Formula  Space group  Case  Functional  Remark  Result
AlB2-type ScB2  -  -  r2SCAN  not checked against measurements  ballistic conductance per area (across the (0001) plane) 0.642 ×10¹⁵ S/m²; ballistic conductance per area (across the (10-10) plane) 0.732 ×10¹⁵ S/m²; ballistic conductance per area (across the (11-20) plane) 0.728 ×10¹⁵ S/m²; ballistic conductance per area (across the (10-11) plane) 0.708 ×10¹⁵ S/m²; ballistic conductance per area (mean over all planes) 0.708 ×10¹⁵ S/m²
Zr3Cu4Si6  I4/mmm  r2SCAN-relaxed structure  LAK  -  ballistic conductance per area (across the (001) plane) 0.167 ×10¹⁵ S/m²; ballistic conductance per area (across the (100) plane) 0.364 ×10¹⁵ S/m²; ballistic conductance per area (across the (110) plane) 0.338 ×10¹⁵ S/m²; ballistic conductance per area (across the (101) plane) 0.362 ×10¹⁵ S/m²; ballistic conductance per area (across the (111) plane) 0.338 ×10¹⁵ S/m²
SrNi2Al9  P6/mmm  r2SCAN-relaxed structure  r2SCAN  -  ballistic conductance per area (across the (0001) plane) 0.434 ×10¹⁵ S/m²; ballistic conductance per area (across the (10-10) plane) 0.363 ×10¹⁵ S/m²; ballistic conductance per area (across the (11-20) plane) 0.365 ×10¹⁵ S/m²; ballistic conductance per area (across the (10-11) plane) 0.426 ×10¹⁵ S/m²
Ta2NiSe5  Cmcm  r2SCAN structure, axes a < b < c  HSE06  without dispersion, so weakly bound layers or chains may lie too far apart; its Fermi surface is small, so slight doping could change this greatly  ballistic conductance per area (across the (001) plane) 0.0176 ×10¹⁵ S/m²; ballistic conductance per area (across the (100) plane) 0.0734 ×10¹⁵ S/m²; ballistic conductance per area (across the (010) plane) 0.0113 ×10¹⁵ S/m²; ballistic conductance per area (across the (110) plane) 0.0711 ×10¹⁵ S/m²; ballistic conductance per area (across the (101) plane) 0.0717 ×10¹⁵ S/m²; ballistic conductance per area (across the (011) plane) 0.0155 ×10¹⁵ S/m²
B2 RhZn  -  -  r2SCAN with spin–orbit coupling  not checked against measurements  ballistic conductance per area (across the (001) plane) 1.06 ×10¹⁵ S/m²; ballistic conductance per area (across the (110) plane) 1.01 ×10¹⁵ S/m²; ballistic conductance per area (across the (111) plane) 1.02 ×10¹⁵ S/m²; ballistic conductance per area (mean over all planes) 1.03 ×10¹⁵ S/m²
Nb3Te4  P6_3/m  r2SCAN-relaxed structure  r2SCAN  without dispersion, so weakly bound layers or chains may lie too far apart  ballistic conductance per area (across the (0001) plane) 0.301 ×10¹⁵ S/m²; ballistic conductance per area (across the (10-10) plane) 0.0423 ×10¹⁵ S/m²; ballistic conductance per area (across the (11-20) plane) 0.0419 ×10¹⁵ S/m²; ballistic conductance per area (across the (10-11) plane) 0.280 ×10¹⁵ S/m²
Rh5Ga2As  Pbam  relaxed using the r2SCAN functional, c the shortest axis and b the longest  r2SCAN  -  ballistic conductance per area (across the (001) plane) 0.491 ×10¹⁵ S/m²; ballistic conductance per area (across the (100) plane) 0.411 ×10¹⁵ S/m²; ballistic conductance per area (across the (010) plane) 0.381 ×10¹⁵ S/m²; ballistic conductance per area (across the (110) plane) 0.404 ×10¹⁵ S/m²; ballistic conductance per area (across the (101) plane) 0.453 ×10¹⁵ S/m²; ballistic conductance per area (across the (011) plane) 0.476 ×10¹⁵ S/m²
GeP3  R-3m  r2SCAN-relaxed structure  r2SCAN with spin–orbit coupling  -  ballistic conductance per area (across the (0001) plane) 0.405 ×10¹⁵ S/m²; ballistic conductance per area (across the (10-10) plane) 0.293 ×10¹⁵ S/m²; ballistic conductance per area (across the (11-20) plane) 0.301 ×10¹⁵ S/m²; ballistic conductance per area (across the (10-11) plane) 0.326 ×10¹⁵ S/m²
ZrIr  Cmcm  r2SCAN-relaxed structure, a < c < b  r2SCAN with spin–orbit coupling  -  ballistic conductance per area (across the (111) plane) 0.524 ×10¹⁵ S/m²
HfRuSi  P-62m  r2SCAN-relaxed structure  PBEsol  -  ballistic conductance per area (across the (0001) plane) 0.801 ×10¹⁵ S/m²; ballistic conductance per area (across the (10-10) plane) 0.227 ×10¹⁵ S/m²; ballistic conductance per area (across the (11-20) plane) 0.224 ×10¹⁵ S/m²; ballistic conductance per area (across the (10-11) plane) 0.704 ×10¹⁵ S/m²
LaRuGe  P4/nmm  r2SCAN-relaxed structure  LAK  -  ballistic conductance per area (across the (001) plane) 0.490 ×10¹⁵ S/m²; ballistic conductance per area (across the (100) plane) 0.418 ×10¹⁵ S/m²; ballistic conductance per area (across the (110) plane) 0.429 ×10¹⁵ S/m²; ballistic conductance per area (across the (101) plane) 0.469 ×10¹⁵ S/m²; ballistic conductance per area (across the (111) plane) 0.452 ×10¹⁵ S/m²
BaRh2B2  I4/mmm  r2SCAN-relaxed structure  r2SCAN  -  ballistic conductance per area (across the (001) plane) 0.183 ×10¹⁵ S/m²; ballistic conductance per area (across the (100) plane) 0.276 ×10¹⁵ S/m²; ballistic conductance per area (across the (110) plane) 0.304 ×10¹⁵ S/m²; ballistic conductance per area (across the (101) plane) 0.272 ×10¹⁵ S/m²; ballistic conductance per area (across the (111) plane) 0.300 ×10¹⁵ S/m²
LaNi9Si2  I4_1/amd  r2SCAN-relaxed structure  PBEsol  -  ballistic conductance per area (across the (001) plane) 0.529 ×10¹⁵ S/m²; ballistic conductance per area (across the (100) plane) 0.290 ×10¹⁵ S/m²; ballistic conductance per area (across the (110) plane) 0.309 ×10¹⁵ S/m²; ballistic conductance per area (across the (101) plane) 0.478 ×10¹⁵ S/m²; ballistic conductance per area (across the (111) plane) 0.449 ×10¹⁵ S/m²
Ba7Al4Ge9  Fmm2  relaxed using the r2SCAN functional, c the shortest axis and b the longest  LAK  -  ballistic conductance per area (across the (001) plane) 0.170 ×10¹⁵ S/m²; ballistic conductance per area (across the (100) plane) 0.0711 ×10¹⁵ S/m²; ballistic conductance per area (across the (010) plane) 0.0867 ×10¹⁵ S/m²; ballistic conductance per area (across the (110) plane) 0.0764 ×10¹⁵ S/m²; ballistic conductance per area (across the (101) plane) 0.140 ×10¹⁵ S/m²; ballistic conductance per area (across the (011) plane) 0.163 ×10¹⁵ S/m²
IrIn3  P4_2/mnm  r2SCAN-relaxed structure  HSE06  -  ballistic conductance per area (across the (001) plane) 0.164 ×10¹⁵ S/m²; ballistic conductance per area (across the (100) plane) 0.146 ×10¹⁵ S/m²; ballistic conductance per area (across the (110) plane) 0.140 ×10¹⁵ S/m²; ballistic conductance per area (across the (101) plane) 0.149 ×10¹⁵ S/m²; ballistic conductance per area (across the (111) plane) 0.149 ×10¹⁵ S/m²
CaCu5-type LaCu5  -  -  TASK  not checked against measurements  ballistic conductance per area (across the (0001) plane) 0.933 ×10¹⁵ S/m²; ballistic conductance per area (across the (10-10) plane) 0.584 ×10¹⁵ S/m²; ballistic conductance per area (across the (11-20) plane) 0.601 ×10¹⁵ S/m²; ballistic conductance per area (across the (10-11) plane) 0.855 ×10¹⁵ S/m²; ballistic conductance per area (mean over all planes) 0.752 ×10¹⁵ S/m²
Ni3Ti-type ZrPd3  -  r2SCAN-relaxed structure  LAK  -  ballistic conductance per area (across the (0001) plane) 0.299 ×10¹⁵ S/m²; ballistic conductance per area (across the (10-10) plane) 0.212 ×10¹⁵ S/m²; ballistic conductance per area (across the (11-20) plane) 0.211 ×10¹⁵ S/m²; ballistic conductance per area (across the (10-11) plane) 0.223 ×10¹⁵ S/m²
PbTaSe2  P-6m2  r2SCAN structure  PBEsol  the lattice has imaginary phonons at 295 K in one or more functionals  ballistic conductance per area (across the (0001) plane) 0.160 ×10¹⁵ S/m²; ballistic conductance per area (across the (10-10) plane) 0.448 ×10¹⁵ S/m²; ballistic conductance per area (across the (11-20) plane) 0.431 ×10¹⁵ S/m²; ballistic conductance per area (across the (10-11) plane) 0.444 ×10¹⁵ S/m²
ThCr2Si2-type ScCo2Si2  -  r2SCAN-relaxed structure  PBEsol  -  ballistic conductance per area (across the (001) plane) 0.643 ×10¹⁵ S/m²; ballistic conductance per area (across the (100) plane) 0.482 ×10¹⁵ S/m²; ballistic conductance per area (across the (110) plane) 0.467 ×10¹⁵ S/m²; ballistic conductance per area (across the (101) plane) 0.507 ×10¹⁵ S/m²; ballistic conductance per area (across the (111) plane) 0.492 ×10¹⁵ S/m²
RbAgF3  I4/mcm  r2SCAN-relaxed structure  r2SCAN with spin–orbit coupling  -  ballistic conductance per area (across the (001) plane) 0.269 ×10¹⁵ S/m²; ballistic conductance per area (across the (100) plane) 0.192 ×10¹⁵ S/m²; ballistic conductance per area (across the (110) plane) 0.177 ×10¹⁵ S/m²; ballistic conductance per area (across the (101) plane) 0.231 ×10¹⁵ S/m²; ballistic conductance per area (across the (111) plane) 0.217 ×10¹⁵ S/m²
YSn2  Cmcm  relaxed using the r2SCAN functional, c the shortest axis and b the longest  LAK  -  ballistic conductance per area (across the (111) plane) 0.476 ×10¹⁵ S/m²
ScGe2  Cmcm  -  r2SCAN  not checked against measurements  ballistic conductance per area (across the (111) plane) 0.625 ×10¹⁵ S/m²; ballistic conductance per area (mean over all planes) 0.584 ×10¹⁵ S/m²
anti-CdI2-type Ti2O  -  r2SCAN-relaxed structure  r2SCAN  -  ballistic conductance per area (across the (0001) plane) 0.589 ×10¹⁵ S/m²; ballistic conductance per area (across the (10-10) plane) 0.401 ×10¹⁵ S/m²; ballistic conductance per area (across the (11-20) plane) 0.390 ×10¹⁵ S/m²; ballistic conductance per area (across the (10-11) plane) 0.435 ×10¹⁵ S/m²
Ni5Ga3  Cmmm  with the a axis shorter than b  PBEsol  not checked against measurements  ballistic conductance per area (across the (001) plane) 0.594 ×10¹⁵ S/m²; ballistic conductance per area (across the (100) plane) 0.645 ×10¹⁵ S/m²; ballistic conductance per area (across the (010) plane) 0.499 ×10¹⁵ S/m²; ballistic conductance per area (across the (110) plane) 0.576 ×10¹⁵ S/m²; ballistic conductance per area (across the (101) plane) 0.598 ×10¹⁵ S/m²; ballistic conductance per area (across the (011) plane) 0.586 ×10¹⁵ S/m²